Calculated properties

| formula | symmetry | theory | total magnetic moment per atom [Bohr magnetons per atom] |
|---|---|---|---|
| Rb6MnS4 | P63mc | r²SCAN+rVV10 | 0.00 |
| La₄Rh₃Bi₈ | P-4m2, No. 115 | r²SCAN+rVV10 | 0.06 |
| Sr₂YCoO₆ | I4/mmm, No. 139 | r²SCAN+U | 0.00 |
| KBa2TeO6 | P21/c | r2SCAN | 0.10 |
| FeNi₁₂Sb₃ | P4/mmm, No. 123 | r2SCAN | 0.38 |
| Ba₂CaAg₂CuF₁₄ | C2/c, No. 15 | r2SCAN | 0.00 |
| PaS₂Br₂ | C2/m, No. 12 | r²SCAN+rVV10 | 0.20 |
| ScMoFe4 | F-43m | r2SCAN | 1.38 |